Calculated properties

Formula  Symmetry  Case  Theory  Remark  Result
trigonal LiNbO3  -  palladium substituting for lithium  r2SCAN meta-GGA  this charge state isn't settled  Bader charge on Pd for defect charge state q = +5 1.67 e; Bader charge on Pd for defect charge state q = +4 1.61 e
ScAl7N8  Cm  Pd on Sc's site, an ordered alloy  r2SCAN meta-GGA  -  Bader charge on Pd for defect charge state q = -3 -0.32 e
GaAl3P4  No. 215  palladium substituting for gallium, an ordered alloy  r2SCAN meta-GGA  this charge state isn't settled  Bader charge on Pd for defect charge state q = +1 0.02 e; Bader charge on Pd for defect charge state q = 0 0.05 e; Bader charge on Pd for defect charge state q = -1 -0.01 e
luzonite Ga3AlAs4  P-43m  Pd on Al's site, an ordered alloy  r2SCAN meta-GGA  -  Bader charge on Pd for defect charge state q = +2 -0.06 e; Bader charge on Pd for defect charge state q = -2 -0.20 e